DFT results

Formula	System	Functional	Remark	Result
α-quartz SiO2(0001) with 9.7 geminal silanols per nm²	etch step (*O)2SiCl2 + Cl2(g) → (*O)SiCl3 + *OCl (Cl2 breaking the Si-O back bond), 1.44 nm² cell	transition-state theory on r²SCAN+rVV10	this method missed its lab check on barriers; a lower path may exist	log10 of the reaction rate per free site in s⁻¹ from the gas phase at 1 Torr and 25 °C -38.2; log10 of the reaction rate per free site in s⁻¹ from the gas phase at 1 Torr and 250 °C -21.1; log10 of the reaction rate per free site in s⁻¹ from the gas phase at 1 Torr and 600 °C -11.8; log₁₀[k(25 °C)/s⁻¹] for reaction from the adsorbed complex -33.1; log₁₀[k(250 °C)/s⁻¹] for reaction from the adsorbed complex -14.1; log₁₀[k(600 °C)/s⁻¹] for reaction from the adsorbed complex -4.0
Si(110) terminated with one H per outermost Si atom	etch step (*Si)(*SiH)SiF2 + H2O(g) → (*Si)SiF2(OH) + *SiH2 (H2O breaking the Si-Si chain bond; once the site has reacted with 1 HF), 1.25 nm² surface cell	transition-state theory on r²SCAN+rVV10	this method missed its lab check on barriers	log10 of the reaction rate per free site (s⁻¹) from the gas at 1 Torr and 25 °C -13.5; log10 of the reaction rate per free site (s⁻¹) from the gas at 1 Torr and 250 °C -6.9; log10 of the reaction rate per free site (s⁻¹) from the gas at 1 Torr and 600 °C -3.3; log10 of the rate coefficient in s⁻¹ for crossing the activation barrier from the adsorbed state, 25 °C -7.7; log10 of the rate coefficient in s⁻¹ for crossing the activation barrier from the adsorbed state, 250 °C 0.1
Si(001)-(2×1) with all other surface sites capped by H	reaction SbH3(g) → SbH2* + H* (dissociative adsorption) at the two atoms of one dimer (bare Ge and bare Ge), 2.36 nm² surface cell	transition-state theory on HSE06-D3(BJ)//r²SCAN+rVV10 with a ωB97M-V cluster correction	r2SCAN+rVV10 missed its lab check on barriers	log10 of the reaction rate per free site in s⁻¹ from the gas at 1 Torr and 400 °C 2.6; log10 of the reaction rate per free site in s⁻¹ from the gas at 1 Torr and 600 °C 2.5; log10 of the reaction rate per free site in s⁻¹ from the gas at 1 Torr and 800 °C 2.5; log10 of the reaction rate per free site in s⁻¹ from the gas at 1 Torr and 1000 °C 2.5; lg(k/s⁻¹), adsorbed state → TS, at 400 °C 6.8; lg(k/s⁻¹), adsorbed state → TS, at 600 °C 8.0